Computed values

Compound, Case, Functional, Remark, "Log10 of the net rate per site in s⁻¹, ignoring competing reactions (150 °C)", "Log10 of the net rate per site in s⁻¹, ignoring competing reactions (250 °C)", "Log10 of the net rate per site in s⁻¹, ignoring competing reactions (350 °C)"
a-HfO2 with an OH site density of 6.7 sites/nm², "reaction Hf(NO3)4 → Hf(NO3)3* + NO3* at a full inhibitor layer of (dimethylamino)trimethylsilane (bound by SiMe3(NMe2) + H* → SiC3H9* + C2H7N; 2.5 per nm²), less one molecule per cell,, in-plane cell area 1.19 nm², pressure of the gas 10 Pa", transition-state theory on HSE06-D3(BJ)//r2SCAN+rVV10, "not checked against measurements; one patch of a glass that a learned potential made; the product can fall back, so it assumes a further step that takes 1 s; with estimated vibrations", 1.0, 1.1, -0.5